Ti2Ru2In (space group P4/mbm) by r2SCAN meta-GGA -> cell volume per atom 16.3 Å³/atom
Ca2AgSbS4 (space group Cmmm) by MACE-MPA-0 (machine-learned potential) -> cell volume per atom 22.7 Å³/atom
C18H4Cl4N4S4 (space group P-1), at 2 GPa by r2SCAN+D3(BJ) (remark: doubtful: the cell isn't fully relaxed) -> orientationally averaged effective hole mass (harmonic average) 0.959 m_e
W3Co2Al3 (space group P-62m), -2.4% biaxial strain in the (11-20) plane by HSE06 hybrid DFT -> electronic density of states near the Fermi level (within about 0.2 eV) 0.438 states/eV per atom, elastic strain energy 14.81 meV per atom, average in-plane normal stress (+ tensile, − compressive) -6.653 GPa
Al3B3Sb4As2 (space group P3m1) by PET-OMAD-S (machine-learned potential) -> cell volume per atom 21.4 Å³/atom
Ba3ScTi2O9 (space group P-3m1), constrained to the Ba3ScMn2O9 lattice by DFT (PBEsol) -> electronic density of states near the Fermi level (within about 0.4 eV) 0.552 states/eV per atom
α-La2WO6, (001)-plane biaxial strain: -2.25%, cell clamped out of plane by optB88-vdW -> conduction-band effective mass 1.78 m_e
Zr3Te2 (space group I4/mmm), +3% isotropic strain within the (001) plane by r2SCAN+rVV10 -> electronic density of states near the Fermi level (within about 0.2 eV) 0.466 states/eV per atom
Cd3Mg2Se3TeS (space group Cm) by HSE06 hybrid DFT -> calculated minimum vertical band gap 1.753 eV
TiRh (space group P4/mmm), +4.5% shear strain between [100] and [001] by MACE-MPA-0 (machine-learned potential) -> elastic strain energy 4.570 meV per atom, shearing stress 2.208 GPa
SrTlO6I (space group P312) by r2SCAN meta-GGA -> cell volume per atom 15.3 Å³/atom
PbWO3 (space group Cmmm) by r2SCAN-L -> electronic density of states near the Fermi level (within about 0.4 eV) 0.440 states/eV per atom
PtCuSn6 (space group R-3) by HSE06 hybrid DFT -> electronic density of states near the Fermi level (within about 0.2 eV) 0.290 states/eV per atom
VNb7 (space group P4/mmm) by r2SCAN meta-GGA -> cell volume per atom 17.5 Å³/atom
FeNi6Cu (space group P4/mmm) by PET-OMat-S (machine-learned potential) -> lowest optical phonon frequency at Γ (imaginary shown as negative) 150.5 cm^-1
V2ReAl (space group P4_2/mmc) by LAK -> cell volume per atom 14.1 Å³/atom